Calculated properties

## B1 Ca1 Ru2 Zn2 in P4/mmm, neutral $\mathrm{V_{B}}$, 24-atom simulation cell, with respect to the elemental phases
r²SCAN+SOC results
defect formation energy: 2.34 eV

## Cl1 Cu1 I1 Na1 in P3m1, neutral $\mathrm{Na_{i}}$, 36-atom simulation cell, with respect to the elemental phases
r2SCAN meta-GGA results
remark: doubtful: it includes the strain energy of another functional's geometry
defect formation energy: 0.46 eV

## C3 Ta2 Zr1 in Immm, neutral $\mathrm{B_{i}}$, 30-atom simulation cell, with respect to the elemental phases
r2SCAN meta-GGA results
defect formation energy: 3.35 eV

## Cs1 Gd1 S2 in P6$_3$/mmc, neutral $\mathrm{V_{Cs}}$, 32-atom simulation cell, with respect to the elemental phases
DFT (PBEsol) results
defect formation energy: 3.07 eV

## P1 Pt3 Y1 in Pm, neutral $\mathrm{V_{Pt}}$ (12-fold site), 30-atom simulation cell, with respect to the elemental phases
GAM results
remark: doubtful: it includes the strain energy of another functional's geometry
defect formation energy: 1.68 eV

## Sc2PdCu in P4/mmm, neutral Sc vacancy, 32-atom cell, from the pure elements
SevenNet-l3i5 (machine-learned potential) results
defect formation energy: 1.96 eV

## Al1 Ga6 In1 Sb8 in P1, neutral $\mathrm{V_{Sb}}$ (site 7 of 8), 32-atom simulation cell, with respect to the elemental phases
DFT-LDA results
remark: doubtful: it includes the strain energy of another functional's geometry
defect formation energy: 3.11 eV

## Cu1 In1 Sn2 in P4/mmm, neutral $\mathrm{V_{In}}$, 32-atom simulation cell, with respect to the elemental phases
DFT-LDA results
remark: doubtful: it includes the strain energy of another functional's geometry
defect formation energy: 0.46 eV

## Au4 Br3 F1 in Cmm2, neutral $\mathrm{V_{F}}$, 32-atom simulation cell, with respect to the elemental phases
HSE06+D3(BJ) results
remark: doubtful: it includes the strain energy of another functional's geometry
defect formation energy: 2.96 eV

## Hf3ZrS5Se3 in P3m1, neutral S-on-Se antisite (site 2 of 3), 36-atom cell, from the pure elements
mBEEF results
remark: doubtful: it includes the strain energy of another functional's geometry
defect formation energy: -0.52 eV

## Ru5 Ta2 V1 in Pbam, neutral $\mathrm{Ta_{V}}$, 32-atom simulation cell, with respect to the elemental phases
DFT (PBEsol) results
defect formation energy: -0.05 eV

## Co1 Ir3 La2 Si4 in P$\bar{4}$m2, neutral $\mathrm{V_{Si}}$ (next to 2 Co, 2 Ir and 1 Si), 30-atom simulation cell, with respect to the elemental phases
r²SCAN+rVV10 results
defect formation energy: 3.49 eV